Within a search for hops corrected in HSE06 (with a learned potential, which alone relaxed some or all structures), GdVO4 (space group I41/amd) (ion: H, by: interstitial, directions: 3) is found to have a HSE06-calculated migration energy Em for 3D diffusion of H_i of 0.561 eV.

Within DFT-HSE06, TiO(SO4) (space group Pnma) is found to have a calculated minimum direct energy gap of 3.77 eV, a ρ_calc of 2.78 g/cm^3 and an energy above the convex hull of competing phases of -44 meV atom⁻¹. In experiments on TiO(SO4) (orthorhombic, Pmn21), the density is 2.96 g/cm³.